DFT results

Formula & Case & Method & Remark & +1/-1 trap level above the valence band edge of 4H-SiC [eV] \\
\hline
interstitial H near the interface of SiO2 on the polar faces of 4H-SiC & 4.7 Å into the 4H-SiC from interface 2, the C face, (000-1), of 4H-SiC against SiO2, bonded to 1 C + 1 Si at charge +1, bonded to 3 Si at charge -1 & TASK & one site in one model; the same calculation in HSE06 missed its lab check & 1.49 \\